Calculated properties

With SOGGA, we obtain for a neutral Au vacancy (next to 2 Au, 4 In and 2 Sb) in InAu2Sb in Pm (32-atom cell, from the pure elements) (remark: doubtful: it includes the strain energy of another functional's geometry) a formation energy of 0.76 eV.